GaAl3Te6 [P1], Br on Te's site
functional: the study of a defect in HSE06 (with r2SCAN+rVV10's lattice and size correction)
HSE06 bromine donor ionization energy: 0.76 eV
defect acceptor charge transition level (CTL) relative to E_V from the HSE06 hybrid functional: 0.91 eV
HSE06 ionization energy of the deepest defect level, measured from the nearer band edge: 0.76 eV